crystal, symmetry, functional, remark, result
ScNaCs2H6, No. 225, r2SCAN, -, directionally averaged hole effective mass (harmonic mean) 1.708 m_0
AlInGa2Sb3As, Cm, HSE06, doubtful, effective mass of electrons 0.14 m_0